Calculated properties

- Ba<sub>3</sub>V<sub>2</sub>O<sub>7</sub> [I4/mmm], spins ferromagnetic: r²SCAN density of states within about 0.4 eV of the Fermi energy 0.320 states/eV per atom, DOS spin polarization near E<sub>F</sub> 97.92 %, largest on-site spin moment 1.040 μ_B
- V10Cr [C2/m]: r²SCAN+rVV10 density of states within about 0.4 eV of the Fermi energy 1.465 states/eV per atom
- Pt6FeIr [P-3m1], on the lattice of Rh6FeIr: GGA-PBEsol density of states within about 0.4 eV of the Fermi energy 1.220 states/eV per atom, DOS spin polarization near E<sub>F</sub> -9.38 %, largest on-site spin moment 3.047 μ_B
- TiMo2TaTe8 [P-6m2]: vdW-DF3-opt1 density of states within about 0.4 eV of the Fermi energy 0.434 states/eV per atom
- HfTaO<sub>4</sub> [P4/nmm], at 5 GPa: GGA-PBEsol (remark: doubtful: the average over energy may be far from the value at the Fermi level itself, and can even change the other way) density of states within about 0.4 eV of the Fermi energy 0.643 states/eV per atom
- HfNb<sub>6</sub>C<sub>2</sub>N<sub>5</sub> [Imm2]: HISS density of states within about 0.4 eV of the Fermi energy 0.311 states/eV per atom
- YB<sub>12</sub> [Fm-3m], on the lattice of UB12: r²SCAN-L density of states within about 0.4 eV of the Fermi energy 0.076 states/eV per atom
- SnTiVN<sub>4</sub> [Cmc2<sub>1</sub>]: r²SCAN density of states within about 0.4 eV of the Fermi energy 0.298 states/eV per atom
- SrCuMn<sub>2</sub>F<sub>8</sub> [Cmmm], on the lattice of SrCuFe2F8: GGA-PBEsol density of states within about 0.4 eV of the Fermi energy 0.240 states/eV per atom, DOS spin polarization near E<sub>F</sub> 99.48 %, largest on-site spin moment 4.308 μ_B
- Hf<sub>3</sub>TiC<sub>2</sub>Te<sub>2</sub> [P-3m1]: GGA-PBEsol density of states within about 0.4 eV of the Fermi energy 0.264 states/eV per atom
- Cu<sub>3</sub>AsS<sub>3</sub>Se [Amm2]: r²SCAN-L density of states within about 0.4 eV of the Fermi energy 0.277 states/eV per atom
- Ir<sub>2</sub>Ga<sub>5</sub> [C2/c], -1% uniaxial strain along [010]: GGA-PBEsol density of states within about 0.4 eV of the Fermi energy 0.193 states/eV per atom, strain energy per atom 0.905 meV/atom, uniaxial tensile stress (negative in compression) -1.797 GPa